crystal, case, theory, remark, base-10 logarithm of the TiN(100)-to-SiO₂ uptake rate ratio at 150 °C, base-10 logarithm of the TiN(100)-to-SiO₂ uptake rate ratio at 250 °C, base-10 logarithm of the TiN(100)-to-SiO₂ uptake rate ratio at 350 °C
clean TiN(100) vs. a-SiO₂ with 4.1 OH/nm², "initial uptake of bis(cyclopentadienyl)ruthenium after the inhibitor pyridine (100 Pa; a full layer wherever it stays), precursor partial pressure 10 Pa", transition-state theory on rev-vdW-DF2//r²SCAN+rVV10 (no better than guessing on published processes), "this method missed its lab check on sticking probabilities; first steps on ideal surfaces, not a film's selectivity; one patch of a glass that a learned potential made; the slab has a lower form; this approach missed its lab check on selectivity; uptake on TiN(100) may be too low", -28.5, -23.9, -20.6